| crystal | space group | system | functional | remark | result |
|---|---|---|---|---|---|
| TiSi | Pnma, orthorhombic | random distribution of titanium vacancies, 12.0 per 100 lattice sites, or 24% of the Ti sites | DFT-PBEsol | - | density 3.81 g/cm³; volume change from the perfect crystal with as many sites (uncertain by 0.5 points or more) -3.3 % |
| free-standing h-BN monolayer with one B vacancy and one Co adatom, at 4% biaxial tensile strain | - | - | r²SCAN+rVV10 | not checked against measurements; the atom falls into the opening, which then holds it; leaving the opening costs more | barrier to pass through the sheet from where it lands 0.00 eV |
| gas-phase dissociation SeMeCl → SeMe + Cl | - | - | ωB97M-V//ωB97X-D3(BJ) | not checked against measurements | bond dissociation energy at 0 K 2.61 eV |
| 8-layer stack of H-MoTe2 in AbA BcB CaC AbA BcB CaC AbA BcB stacking | - | sites lettered from the bottom, anions in capitals | rev-vdW-DF2 | not checked against measurements | mean electrostatic potential at layer 8's atoms minus layer 7's (from the bottom) -65.5 mV |
| amorphous HfO$_2$ with 6.7 OH/nm² | - | reaction O-H* + AsH3 → O-AsH2* + H2, 1.19 nm² cell, gas at 10 Pa | transition-state theory on HSE06-D3(BJ)//r²SCAN+rVV10 | r2SCAN+rVV10 missed its lab check on sticking probabilities; a lower path may exist; one patch of a glass that a learned potential made; with estimated vibrations | Arrhenius activation energy of the reaction from the adsorbed state (250 °C) 2.36 eV; log10 of the rate constant of the reaction from the adsorbed state in s⁻¹ (250 °C) -11.0; log10 of the reverse rate constant in s⁻¹ (250 °C) 0.0; log10 of the reaction probability per collision (250 °C) -20.2 |
| CH4 adsorbed on Ir(211) | - | - | r²SCAN+rVV10//rev-vdW-DF2 | the same calculation in rev-vdW-DF2 missed its lab check | adsorption energy (negative if bound) -0.36 eV |
| the gas-phase dissociative electron attachment e⁻ + GaH2(OiPr) → GaH(OiPr)⁻ + H | - | - | r²SCAN-D4//ωB97X-D3(BJ) | not checked against measurements | thermochemical threshold energy at 0 K 1.77 eV |
| reaction Mo((CH3)3CN)(N(CH3)2)* → Mo((CH3)3CN)* + N(CH3)2* on Mo/N-terminated β-Mo2N(001) | - | - | rev-vdW-DF2 | this method puts whole depositions too far uphill; the program warned about an electronic state | reaction energy (each species adsorbed separately) 1.15 eV |
| vacant O site in amorphous In–Ga–Zn oxide (In:Ga:Zn = 2:1:3) | - | mean over sites, Fermi level at the conduction band minimum, against ½O2 | HSE06 (relaxed in HSE06) | a learned potential made the glass; not checked against measurements | formation energy (charge +2) 2.91 eV |
| single Mo atom adsorbed on clean AlN(10$\bar{1}$0) | - | unreacted with the surface | rev-vdW-DF2 | the same calculation in r2SCAN+rVV10 missed its lab check | binding energy against the free atom (positive if bound) 2.76 eV |
| adsorbed Ge monomer on fully H-capped Si(111) (one H per topmost Si) | - | - | HSE06+D3(BJ)//r²SCAN+rVV10 | not checked against measurements; it has partly or wholly broken a bond of the surface | adsorption energy from the free atom (negative if bound) -2.101 eV |
| LuB12 | Fm-3m | r2SCAN structure | DFT-r2SCAN | - | mean Fermi velocity 11.2 ×10⁵ m/s |
| nitrogen vacancy near the Si$_4$O$_5$N$_2$/Si(001) interface | - | 2.1 Å into the amorphous Si4O5N2 from interface 1, at a site bonded to 3 Si | DFT-r2SCAN | one site in one model; shallow levels aren't counted; the defect moves or rebonds away from this site; includes a wider rearrangement of the stack | stable charge with the Fermi level at the VBM of Si 1 e; stable charge with the Fermi level at the CBM of Si -1 e |
| rubidium–rhodium neutral-atom pair in isolation | - | lowest electronic state found, head-on collision, by centre-of-mass energy | scalar-relativistic ωB97M-V | not checked against measurements | distance of closest approach (at 1 eV) 1.885 Å; distance of closest approach (at 3 eV) 1.777 Å; distance of closest approach (at 10 eV) 1.596 Å; distance of closest approach (at 30 eV) 1.386 Å; distance of closest approach (at 100 eV) 1.131 Å; distance of closest approach (at 300 eV) 0.905 Å |
| beta-Si$_3$N$_4$ | - | antisite silicon on the nitrogen sublattice adjacent to a nitrogen vacancy ($\mathrm{Si_{N}}$–$\mathrm{V_{N}}$), charge -3, spin 1/2, on the N site with 3 Si at a mean 1.74 Å and the N site with 3 Si at a mean 1.74 Å, about C1 symmetry, nucleus: Si with 3 N at 1.74 to 1.79 Å and 1 Si at 2.20 Å, 4.74 Å from the atom with the most spin | DD-PBE0 on HSE06 geometries | - | net spin on the atom (in its Voronoi cell) 0.046 electrons |
| rutile TiO2 with 1 Al for Ti and 1 F for O in 8 formula units | - | lowest arrangement found, (110) film clamped to the lattice of IrO2, space group Cm, the ideal rutile cell's axes a ≤ b, single domain at 0 K and fixed strain | r²SCAN+rVV10 with PBEsol's Born charges and ε∞ | this method missed its lab check; the cell is polar, so this may be a frozen ferroelectric's response; undoped rutile TiO2 comes out much too soft | mean static permittivity 68.5; static permittivity normal to the film 94.3; static permittivity along a 77.6; static permittivity along b 77.6; static permittivity along c 50.3 |
| α-quartz GeO$_2$ | - | germanium-site yttrium ($\mathrm{Y_{Ge}}$), in its lowest form at each charge | DFT-HSE06 | not checked against measurements | lowest principal value of the elastic dipole (positive if it expands the crystal) (charge -1, Fermi level at the valence band top) 2.5 eV; middle principal value of the elastic dipole (positive if it expands the crystal) (charge -1, Fermi level at the valence band top) 5.7 eV; highest principal value of the elastic dipole (positive if it expands the crystal) (charge -1, Fermi level at the valence band top) 10.3 eV |
| gaseous InI⁻ | - | doublet, anion of: indium monoiodide | ωB97X-D3(BJ) | - | In-I distance 2.866 Å |
| nitrogen substituting for oxygen in amorphous In$_2$O$_3$ | - | at an O site originally bonded to In at 2.02 Å, In at 2.10 Å, In at 2.16 Å | HISS | a learned potential made the glass; not checked against measurements, and a related check on crystals missed; a single hole may be bound too weakly; one site in one model | effective correlation energy U 1.08 eV |
| CH$_3$C(CH)OH* dissociation to CH$_3$C(C)OH* + H* at the (111) surface of copper | - | - | RPBE//rev-vdW-DF2 | not checked against measurements | reaction energy (each species adsorbed separately) 0.31 eV |
| amorphous Al$_2$O$_3$ with 7.2 OH groups/nm² | - | N atom (bonded to 2 H and N, and to Al of the surface) of intact adsorbed N2H4, coverage 0.90 per nm² | HSE06 ΔSCF on r²SCAN+rVV10 geometries | not checked against measurements; one small patch, and a learned potential made the glass; the surface is metastable, as it has a lower form | core-level N 1s binding-energy shift (relative to N bonded to 2 H and N in gaseous N2H4) 1.13 eV |
| monoclinic ZrO2 | P21/c | interstitial O, charge -1, spin 1/2, about C1 symmetry, nucleus: O with 3 Zr at 2.06 to 2.12 Å, 4.46 Å from the atom with the most spin | r²SCAN on HSE06 geometries | this charge is never the stable one | quadrupole coupling eQVzz/h of ¹⁷O -0.64 MHz; net spin on the atom (in its Voronoi cell) 0.021 electrons |
| reaction of adsorbed NbI$_5$ with adsorbed H to form adsorbed NbI$_4$ and adsorbed HI on the Si-terminated (10$\bar{1}$2) facet of NbSi$_2$ | - | - | r²SCAN+rVV10//rev-vdW-DF2 | this method puts whole depositions too far uphill; the surface itself rearranges | reaction energy (each species adsorbed separately) 0.08 eV |
| amorphous In-Ga mixed oxide with a molar In-to-Ga ratio of 3:1 | - | O atom (bonded to 4 In at 2.10 to 2.31 Å) (the lower in coupling of 2 such), defect-free, quenched sample 4 | r²SCAN with semicore states | such values missed their lab check; a learned potential made the glass | quadrupole coupling C_Q of ¹⁷O -2.17 MHz |